Simulation summary

We ran DFT (r2SCAN) on Li4NBr [R-3m] and found that its E(VB) − E(VB−1) is 0.00 eV.
We ran DFT (r2SCAN) on YRh$_{3}$Ge$_{2}$ [Imma] and found that its average Bader charge of Y is 1.82 e, its average Bader charge of Rh is -0.71 e and its average Bader charge of Ge is 0.15 e.
When Sr$_{2}$RhCu$_{2}$ [Immm] is calculated with DFT (r2SCAN), the ε″ (interband, 0.5 eV) is 23, the ε″ (interband, 0.75 eV) is 26, the ε″ (interband, 1 eV) is 20, the ε″ (interband, 1.25 eV) is 20, the ε″ (interband, 1.5 eV) is 19 and the ε″ (interband, 2 eV) is 13.
When LaNiN3 [C2/m] is calculated with hybrid DFT (HSE06), the computed minimum direct band gap is 1.50 eV and the computed band gap in the presence of spin-orbit coupling is 1.09 eV.
We ran hybrid DFT (HSE06) on MgInCrO$_{4}$ [P4$_{1}$22] and found that its max. abs. magnetic moment per Cr atom (within atomic spheres) is 2.47 μ_B.
When CoNi$_{5}$Pt$_{2}$ [I4/mmm] is calculated with DFT (r2SCAN), the shortest Co–Ni distance is 2.44 Å, the nearest-neighbour Ni–Ni distance is 2.44 Å and the shortest Ni–Pt distance is 2.63 Å.
When MgGaAlTe$_{2}$Se$_{2}$ [P1] is calculated with r2SCAN+rVV10, the atomic volume is 28.5 Å3/atom.
We ran DFT (r2SCAN) on Nb2InB [R-3m] and found that its plasma energy is 2.67 eV, its square root of the mean-square Fermi velocity is 4.55 ×10⁵ m/s, its ρλ is 33.6 ×10⁻¹⁶ Ω m², its minimum plasma frequency is 2.66 eV, its max. plasma freq. is 2.67 eV and its ρλ product along the best axis is 32.5 ×10⁻¹⁶ Ω m².